DFT results

low-density amorphous structure of InGaZnO$_4$ at 5.24 grams per cubic centimetre, O atom (neighbours Zn at 1.97 Å (which has 4 O), Zn at 2.05 Å (4 O), In at 2.09 Å (5 O), Zn at 2.13 Å (4 O); 3.0 Å from the defect) at an O vacancy holding two H (charge 0; as two H on metals; the missing O was bonded to 1 In, 1 Ga and 1 Zn; nearest metals Ga at 1.7 Å, Zn at 1.8 Å, In at 2.7 Å, Zn at 2.8 Å and In at 3.5 Å); HSE06 on r2SCAN geometries (remark: such values missed their lab check; a learned potential made the glass; the sign means little, as η is near 1); electric quadrupole coupling constant C_Q of the O-17 nucleus 3.66 MHz; quadrupolar asymmetry parameter η$_Q$ 0.94